First-principles data

Task: estimate the DFT-PBEsol result for FePb4S2Te3 (I4mm).
Answer: density 7.869 g/cm³, mean distance to the nearest neighbour 2.826 Å, lattice constant a 4.313 Å, lattice constant c 30.21 Å and mean distance from the Fe site to its 6 nearest neighbours 2.888 Å

Task: estimate the DFT (r2SCAN) result for Sc$_{3}$BN$_{4}$ (#187) (remark: doubtful).
Answer: density 3.353 g/cm³ and lattice constant c 8.198 Å